Calculations on B2 PdCu with r²SCAN yield a G of 50 GPa and a modulus of elasticity in tension of 137 GPa. With r²SCAN, we obtain for Ba2CaAl3Si3 (space group P-6m2, No. 187) an E_form of -0.46 eV/atom. With r2SCAN+rVV10, we obtain for YBiO2I2 (space group P4mm, No. 99) a magnetic moment of 0.00 Bohr magnetons per atom. When BeSiN2 (Pna21) is measured, the density is 3.24 g/cm³ (298 K, X-ray). Calculations on orthorhombic BeSiN2 with GGA-PBE yield a density of 3.19 g/cm^3, a formation energy with respect to competing phases of -136 meV per atom and an E_coh of 5.91 eV/atom.